Simulation summary

r2SCAN+rVV10 gives ordered In0.5Ga0.5S (space group Cmc21, orthorhombic) a shear modulus of 19 GPa and an E of 49 GPa.
r2SCAN+rVV10 gives SnS2 (space group Fd-3m) a shear modulus of 31 GPa and an E of 76 GPa.
PBEsol gives C3 Hf1 Nb1 Ti1 (space group Imm2, orthorhombic) a shear modulus of 203 GPa and an E of 489 GPa.
r2SCAN predicts that Cu2 Mg1 Te2 (space group P-3m1, trigonal) has a shear modulus of 24 GPa and an E of 63 GPa.
r2SCAN predicts that C3 Ga2 Ge4 Ti4 V2 (space group Cmc21, orthorhombic) has a shear modulus of 98 GPa and an E of 242 GPa.
r2SCAN gives Al1 Li1 Mg2 O4 (space group Cmmm, orthorhombic) a shear modulus of 127 GPa and an E of 303 GPa.
r2SCAN gives In1 Zr3 (space group Pm-3m, cubic) a shear modulus of 55 GPa and an E of 140 GPa.
r2SCAN predicts that Ge1 Mg1 O5 Sr2 (space group Ima2, orthorhombic) has a shear modulus of 55 GPa and an E of 139 GPa.